Calculations on monoclinic InGdO3 in No. 12 with PBE yield a net magnetization of 1.4 Bohr magnetons per atom.

Calculations on NbWV2O8 in Imm2 with PBE yield a net magnetization of 0.4 Bohr magnetons per atom.

With r2SCAN, we obtain for SrMnBi2 in I-4m2 (+2.25% uniaxial strain along [110], other dimensions held) a net magnetization of 0.0 Bohr magnetons per atom.

Calculations on Sr2NiMoO6 in I4/m with r2SCAN yield a net magnetization of 0.2 Bohr magnetons per atom.

With rev-vdW-DF2, we obtain for CoVN2Cl2 in P-6m2 a net magnetization of 0.6 Bohr magnetons per atom.

Calculations on cubic Co4WTi in No. 216 ((111) plane strained biaxially by +0.75%) with PBE yield a net magnetization of 0.3 Bohr magnetons per atom.

With PBEsol, we obtain for tetragonal Ni6CoMn in No. 123 (+1.6% biaxial strain parallel to (001), zero out-of-plane strain) a net magnetization of 1.1 Bohr magnetons per atom.

With PW91, we obtain for fcc Co a net magnetization of 1.7 Bohr magnetons per atom. Experiment gives it a saturation moment per atom of 1.7 μB (close-packed cubic).